{"compound": "La2SnCl2", "space_group": "P-3m1", "system": "119Sn Mössbauer spectroscopy", "method": "r2SCAN+rVV10", "isomer shift against CaSnO3 or SnO2 (Sn) [mm/s]": 1.90, "quadrupole splitting (Sn) [mm/s]": 0.11, "field gradient Vzz (Sn) [×10²¹ V/m²]": -1.37, "field gradient's asymmetry (Sn)": 0.00}
{"compound": "SrMgSn", "space_group": "P6_3mc", "system": "119Sn Mössbauer spectroscopy", "method": "r2SCAN", "isomer shift against CaSnO3 or SnO2 (Sn) [mm/s]": 1.80, "quadrupole splitting (Sn) [mm/s]": -0.27, "field gradient Vzz (Sn) [×10²¹ V/m²]": 3.26, "field gradient's asymmetry (Sn)": 0.00}
{"compound": "CaAg2Sn2", "space_group": "I4/mmm", "system": "119Sn Mössbauer spectroscopy", "method": "r2SCAN", "isomer shift against CaSnO3 or SnO2 (Sn) [mm/s]": 1.88, "quadrupole splitting (Sn) [mm/s]": -0.34, "field gradient Vzz (Sn) [×10²¹ V/m²]": 4.10, "field gradient's asymmetry (Sn)": 0.00}
{"compound": "Y2In9Sn", "space_group": "P4/mmm", "system": "119Sn Mössbauer spectroscopy", "method": "r2SCAN", "isomer shift against CaSnO3 or SnO2 (Sn) [mm/s]": 2.95, "quadrupole splitting (Sn) [mm/s]": -0.69, "field gradient Vzz (Sn) [×10²¹ V/m²]": 8.33, "field gradient's asymmetry (Sn)": 0.00}
{"compound": "Zr4Sn", "space_group": "Imma", "system": "119Sn Mössbauer spectroscopy", "method": "r2SCAN", "isomer shift against CaSnO3 or SnO2 (Sn) [mm/s]": 1.47, "quadrupole splitting (Sn) [mm/s]": 0.29, "field gradient Vzz (Sn) [×10²¹ V/m²]": -3.16, "field gradient's asymmetry (Sn)": 0.83}
{"compound": "AgGa11Sn", "space_group": "C2/m", "system": "119Sn Mössbauer spectroscopy", "method": "r2SCAN", "isomer shift against CaSnO3 or SnO2 (Sn) [mm/s]": 2.72, "quadrupole splitting (Sn) [mm/s]": -1.26, "field gradient Vzz (Sn) [×10²¹ V/m²]": 14.4, "field gradient's asymmetry (Sn)": 0.58}
{"compound": "Y4SnPS2", "space_group": "P2/m", "system": "119Sn Mössbauer spectrum", "method": "r2SCAN", "isomer shift against CaSnO3 or SnO2 (Sn) [mm/s]": 1.94, "quadrupole splitting (Sn) [mm/s]": -0.26, "field gradient Vzz (Sn) [×10²¹ V/m²]": 3.13, "field gradient's asymmetry (Sn)": 0.14}
{"compound": "YPt4Sn12", "space_group": "Im-3", "system": "119Sn Mössbauer spectrum", "method": "r2SCAN", "isomer shift against CaSnO3 or SnO2 (Sn) [mm/s]": 2.13, "quadrupole splitting (Sn) [mm/s]": 0.85, "field gradient Vzz (Sn) [×10²¹ V/m²]": -9.62, "field gradient's asymmetry (Sn)": 0.62}
{"compound": "Pt2Sn", "space_group": "Pnma", "system": "119Sn Mössbauer spectroscopy", "method": "r2SCAN", "isomer shift against CaSnO3 or SnO2 (Sn) [mm/s]": 1.43, "quadrupole splitting (Sn) [mm/s]": 0.96, "field gradient Vzz (Sn) [×10²¹ V/m²]": -11.4, "field gradient's asymmetry (Sn)": 0.39}
{"compound": "Ta2RuPtSn2", "space_group": "I-42d", "system": "119Sn Mössbauer spectroscopy", "method": "r2SCAN", "isomer shift against CaSnO3 or SnO2 (Sn) [mm/s]": 1.37, "quadrupole splitting (Sn) [mm/s]": 0.57, "field gradient Vzz (Sn) [×10²¹ V/m²]": -6.21, "field gradient's asymmetry (Sn)": 0.80}
{"compound": "Ba2PdSn6", "space_group": "P-3m1", "system": "119Sn Mössbauer spectroscopy", "method": "r2SCAN", "isomer shift against CaSnO3 or SnO2 (Sn) [mm/s]": 2.36, "quadrupole splitting (Sn) [mm/s]": 0.87, "field gradient Vzz (Sn) [×10²¹ V/m²]": -10.1, "field gradient's asymmetry (Sn)": 0.48}
{"compound": "Nb5SnB2", "space_group": "I4/mcm", "system": "119Sn Mössbauer spectroscopy", "method": "r2SCAN", "isomer shift against CaSnO3 or SnO2 (Sn) [mm/s]": 1.60, "quadrupole splitting (Sn) [mm/s]": -0.38, "field gradient Vzz (Sn) [×10²¹ V/m²]": 4.62, "field gradient's asymmetry (Sn)": 0.00}
{"compound": "Cs2SnPoSe2", "space_group": "C2/m", "system": "119Sn Mössbauer spectroscopy", "method": "r2SCAN+rVV10", "isomer shift against CaSnO3 or SnO2 (Sn) [mm/s]": 1.70, "quadrupole splitting (Sn) [mm/s]": 1.22, "field gradient Vzz (Sn) [×10²¹ V/m²]": -13.5, "field gradient's asymmetry (Sn)": 0.74}
{"compound": "zinc tin diphosphide", "space_group": "P-4m2", "system": "119Sn Mössbauer spectroscopy", "method": "r2SCAN", "isomer shift against CaSnO3 or SnO2 (Sn) [mm/s]": 1.64, "quadrupole splitting (Sn) [mm/s]": 0.05, "field gradient Vzz (Sn) [×10²¹ V/m²]": -0.62, "field gradient's asymmetry (Sn)": 0.00}
{"compound": "CaAu11Sn", "space_group": "C2/m", "system": "119Sn Mössbauer spectroscopy", "method": "r2SCAN", "isomer shift against CaSnO3 or SnO2 (Sn) [mm/s]": 1.62, "quadrupole splitting (Sn) [mm/s]": 0.63, "field gradient Vzz (Sn) [×10²¹ V/m²]": -7.35, "field gradient's asymmetry (Sn)": 0.50}
{"compound": "Y3RhPd2InSn2", "space_group": "Amm2", "system": "119Sn Mössbauer spectrum", "method": "r2SCAN", "isomer shift against CaSnO3 or SnO2 (Sn) [mm/s]": 1.69, "quadrupole splitting (Sn) [mm/s]": 0.44, "field gradient Vzz (Sn) [×10²¹ V/m²]": -5.20, "field gradient's asymmetry (Sn)": 0.35}